Compound & Case & Method & Remark & Reaction energy with each species adsorbed separately [eV] \\
\hline
reaction Rh(EtCp)(cod)* → Rh(cod)* + (EtCp)* on Rh(100) & cod: 1,5-cyclooctadiene & optB88-vdW//rev-vdW-DF2 & this method puts whole depositions too far uphill; an adsorbed state has a lower form, perhaps behind a barrier & -2.59 \\
CH$_{3}$CH$_{2}$OH* dissociation to CH$_{3}$CHOH* + H* on CO/Ru(0001) with 9.8 CO species/nm² & cell cross-section 1.02 nm^2 & rev-vdW-DF2 & not checked against measurements; includes a transfer of charge that depends on the cell, and is probably overstated & 0.26 \\